DFT results

* C-alloyed anatase TiO2 with 1 C on the Ti sublattice per 16 formula units, SG P1, stress = 0: r2SCAN+rVV10 (remark: not checked against measurements) mean bond length of Ti 1.933 Å, shortest bond of Ti 1.759 Å, effective coordination number of Ti 5.6, largest displacement of Ti from its ideal site 0.19 Å, mean bond length of C 1.283 Å, shortest bond of C 1.253 Å